| Compound | Space group | System | Theory | Result |
|---|---|---|---|---|
| ScCaSb | P4/nmm | $\mathrm{Va_{Sc}}^{×}$, 24-site supercell, all Δμ = 0 relative to the elemental phases | r2SCAN meta-GGA | E$_f$ 1.09 eV |
| AlGa$_4$As$_3$Sb$_2$ | R3m | - | DFT (PBEsol) | lowest optical-branch frequency at the BZ center (negative for an imaginary mode) 35.27 1/cm |
| Mg$_9$Si$_5$ | P6$_3$/m | $\mathrm{Pb_{Mg}}$ (4-fold site), sublattice concentration 1/18 | r2SCAN meta-GGA | DOS near E$_F$ (about ±0.4 eV) 0.141 states/eV per atom |
| Sc$_8$CS$_4$ | R-3m | $\mathrm{Zr_{Sc}}$ (4-fold site), 3.12% Zr-doped | HSE12s | DOS near E$_F$ (about ±0.4 eV) 0.446 states/eV per atom |
| low-cristobalite AlPO4 | C2221 | Zn substituting for Al, 1 in 4 | r2SCAN meta-GGA | a-axis lattice constant 7.011 angstrom; cell parameter along the b axis 7.190 angstrom; cell parameter along the c axis 6.990 angstrom; doped-site bond distance d$_{avg}$, averaged over the 4 nearest neighbours 1.900 angstrom; ΔV$_{atom}$/V$_{atom}$ -0.113 % |
| NbSn$_3$TiS$_{10}$ | P3m1 | $\mathrm{Ti_{Sn}}^{×}$ (site 2 of 3), cell size N$_{atoms}$ = 45 | DFT-LDA | DOS near E$_F$ (about ±0.4 eV) 0.260 states/eV per atom |
| ZnCsBr$_3$ (001) | C2/m | 5.8-Å-thick slab | GAM | CBM depth below vacuum 2.27 eV |
| wolframite-type MoMgO$_4$ | - | $\mathrm{Cd_{Mo}}$, sublattice concentration 1/4 | DFT (PBEsol) | total spin magnetic moment of the cell 4 μB; maximum site-projected spin moment 0.753 μB |
| Rh2PtNi | P4/mmm | - | DFT (PBEsol) | a-axis lattice constant 3.744 angstrom; cell parameter along the c axis 3.781 angstrom |
| TiAu2 | I4/mmm | (101) surface, 12.7 Å film | DFT (PBEsol) | DOS near E$_F$ (about ±0.2 eV) 0.894 states/eV per atom; DOS spin polarization near E$_F$ 18.33 %; maximum site-projected spin moment 0.322 μB |
| Al$_3$Co$_2$RhHf$_3$ | - | thin (10-10)-oriented layer, thickness ≈ 12 Å, indices referred to the ordered cell, Nb substituted for the outermost Hf | WC | E$_{vac}$ − E$_F$ 4.33 eV |
| Ni$_2$PdTi$_3$ (110) | P4/mmm | 7.9-Å-thick slab | HSE06 hybrid DFT | DOS near E$_F$ (about ±0.2 eV) 0.701 states/eV per atom |
| ZnKSb (11-20) | P-6m2 | 4.5-Å-thick slab | HSE06 hybrid DFT | CBM depth below vacuum 2.08 eV |
| MgCu4P2 | P42/mnm | - | DFT (PBEsol) | bulk modulus K 124 GPa |
| ScYN$_2$ (110) | I4$_1$/amd | 13.3-Å-thick slab | AM05 | ionization potential (IP) 2.74 eV |
| GaIn$_2$Sc$_2$N$_5$ (100) | C2/m | 13.8-Å-thick slab | r2SCAN+rVV10 | E$_{vac}$ − E$_F$ 5.33 eV |